First-principles data

crystal	space group	system	theory	remark	surface energy per unit area [J m-2]
Ti2Pt3Zn2	R-3m	(0001) surface, 6.6 Å film	r²SCAN+SOC	-	1.03
(100)-oriented MnBaPF surface	P4/nmm	3.9 Å slab	HSE06	doubtful: it includes the strain energy of another functional's geometry	0.80
(010)-oriented Mo3V2Ta3 surface	Immm	4.5 Å slab	HSE06	doubtful: it includes the strain energy of another functional's geometry	2.98
(11-20)-oriented VTaNa2Se4 surface	P-6m2	3.5 Å slab	PBEsol	-	0.77
(0001)-oriented Mo3BaTe3 surface	P6_3/m	4.6 Å slab	PBEsol	-	0.77
(110)-oriented W8V surface	I4/mmm	19.9 Å slab	HSE06	doubtful: it includes the strain energy of another functional's geometry	3.74
(11-20)-oriented HgGeSe surface	P3m1	7.9 Å slab	r2SCAN	doubtful: it includes the strain energy of another functional's geometry	0.12
(010)-oriented PtCaSi surface	Pnma	4.3 Å slab	rev-vdW-DF2	-	1.08
Hf2ZrTiN4	P3m1	(11-20) surface, 6.2 Å film	HSE06	doubtful: it includes the strain energy of another functional's geometry	2.48
(11-20)-oriented YCaSeS surface	R3m	5.9 Å slab	MACE-MPA-0 (machine-learned potential)	-	0.80
Sr2CaGa2Ge2	Immm	(010) surface, 4.6 Å film	PBEsol	-	0.84
(10-11)-oriented SnAu2Sb2 surface	R-3m	10.6 Å slab	r²SCAN+D3(BJ)	-	0.92
(001)-oriented VK2Br6 surface	C2/m	11.8 Å slab	r2SCAN	-	0.08
rubidium copper trifluoride (RbCuF3)	I4/mcm	(100) face, 8.8 Å slab	SevenNet-l3i5 (machine-learned potential)	-	0.22
FeCo4Ni8	C2/m	(100) surface, 7.8 Å film	HSE06	doubtful: it includes the strain energy of another functional's geometry	1.99
(10-10)-oriented ZnLaMg surface	P-62m	6.4 Å slab	HSE06	doubtful: it includes the strain energy of another functional's geometry	1.02
(100)-oriented PtUGe surface	Imm2	6.5 Å slab	PET-OMat-S (machine-learned potential)	-	1.33
lithium iodide (LiI)	Fm-3m	(110) face, 4.2 Å slab	LDA (VWN)	doubtful: it includes the strain energy of another functional's geometry	0.22
(100)-oriented NiCo3 surface	I4/mmm	5.2 Å slab	PBEsol	-	2.97
silver tantalate (AgTaO3)	P4/mbm	(100) face, 11.0 Å slab	MACE-MPA-0+D3(BJ) (machine-learned potential)	-	1.16
trizinc diantimonide (Zn3Sb2)	P-1	(100) face, 8.4 Å slab	WC	doubtful: it includes the strain energy of another functional's geometry	0.38
Al4Si	I4/m	(110) surface, 13.2 Å film	PBEsol	-	1.14
(001)-oriented VZnO3 surface	P-1	10.0 Å slab	HSE06	-	0.49
(11-20)-oriented Sn6Cu5Au surface	R-3	3.6 Å slab	vdW-DF-cx	doubtful: it includes the strain energy of another functional's geometry	1.01